Crystal	Space group	Case	Theory	Remark	Result
VCuAl	P4/nmm, tetragonal	-	PET-OMAD-S (machine-learned potential)	-	stiffness matrix element C44 85.30 GPa; polycrystalline Poisson's ratio ν (Hill average) 0.323; aggregate compressional wave velocity V_P 5.929 km s⁻¹; shear sound speed (polycrystalline) 3.030 km s⁻¹; elastic Debye temperature θ_D 428.7 K
Sn5Ge4Si3	Cm, monoclinic	neutral vacant Si site (next to 3 Ge and 1 Si), calculated in a cell of 36 atoms	r2SCAN	-	average displacement of first-nearest-neighbor atoms away from the defect site -0.591 Å; maximum host-atom displacement Δr_max 2.433 Å
BaCuBi(11-20) slab	P-6m2, hexagonal	thickness t = 6.9 Å	HSE06	doubtful: it includes the strain energy of another functional's geometry	specific surface energy 0.62 J m⁻²
La5P4As(100) slab	Immm, orthorhombic	thickness t = 8.5 Å	HSE06	-	calculated electronic band gap 0.65 eV
La3ZnIn2	P4/mmm	(110) surface, 8.0 Å film	r2SCAN	-	specific surface energy 0.86 J m⁻²
Hf3NbCN2(100) slab	I4mm, tetragonal	thickness t = 11.2 Å	HSE06	doubtful: it includes the strain energy of another functional's geometry	specific surface energy 1.67 J m⁻²
MgHfPd2	Fm-3m, cubic	-	r2SCAN+rVV10	-	density of states N(E) averaged over approximately E_F ± 0.4 eV 0.557 states/eV per atom
Sr2Pt4Ga3Si	C222, orthorhombic	-	r2SCAN+SOC	-	density of states N(E) averaged over approximately E_F ± 0.4 eV 0.418 states/eV per atom
VRhSb	F-43m, cubic	-	LDA	-	density of states N(E) averaged over approximately E_F ± 0.2 eV 0.927 states/eV per atom; Fermi velocity averaged over the Fermi surface 1.616 10⁵ m/s; electron spin polarization in an energy window around E_F 98.74 %; highest spin moment of any atom 1.076 μB
Y2InSn2(100) slab	P4/mbm, tetragonal	thickness t = 7.7 Å	r2SCAN	-	work function 3.49 eV
Zr2Ru12Si7	P-6, hexagonal	neutral vacant Si site (3-fold site), 42-atom cell, μ_i = μ_i(pure element)	PET-MAD-S 1.6 (machine-learned potential)	-	ΔE_f 2.23 eV
La2Cu2GeSn	P-6m2, hexagonal	-	PET-MAD-S 1.6 (machine-learned potential)	-	mean atomic volume 23.6 Å³ per atom
Nb2W3Mo2	R-3m, rhombohedral	neutral Mo antisite on the Nb site, 28-atom cell, μ_i = μ_i(pure element)	LDA	doubtful: it includes the strain energy of another functional's geometry	ΔE_f 0.35 eV
Ca2TaPt3Ge4	C222, orthorhombic	-	vdW-DF3-opt2	-	density of states N(E) averaged over approximately E_F ± 0.4 eV 0.420 states/eV per atom
Sr2AsCl	R-3m	(10-10) surface, 7.7 Å film	r2SCAN+D3(BJ)+SOC	doubtful: it includes the strain energy of another functional's geometry	specific surface energy 0.89 J m⁻²
trirutile nickel tantalate	-	Sc at the Ta position, 1 out of 8	r2SCAN+rVV10	-	ΔE_sub 2.08 eV
InCoSb	F-43m, cubic	neutral In antisite on the Co site, 24-atom cell, μ_i = μ_i(pure element)	MS0	doubtful: it includes the strain energy of another functional's geometry	ΔE_f 1.11 eV
Ge4Sn3Si3C6	Cm, monoclinic	-	vdW-DF3-opt1	doubtful: it includes the strain energy of another functional's geometry	formation energy per atom 0.48 eV/atom
SrMgPd4Sn2	R-3m, rhombohedral	-	r2SCAN	-	mean atomic volume 20.1 Å³ per atom
cesium bifluoride (CsHF2)	C2/m, monoclinic	-	WC	-	mean atomic volume 22.5 Å³ per atom
FeRhSe2	P-4m2, tetragonal	-	HSE06+D3(BJ)	-	density of states N(E) averaged over approximately E_F ± 0.4 eV 0.361 states/eV per atom
Y3PtIn3Sn2(10-10) slab	P-62m, hexagonal	thickness t = 6.5 Å	PBEsol	doubtful	work function 3.61 eV
Sc3Sb2S(11-20) slab	P-3m1, trigonal	thickness t = 7.8 Å	SCAN+rVV10	-	density of states N(E) averaged over approximately E_F ± 0.2 eV 0.439 states/eV per atom
Ti4C	R-3m	(10-11) surface, 5.1 Å film	r2SCAN	-	work function 3.76 eV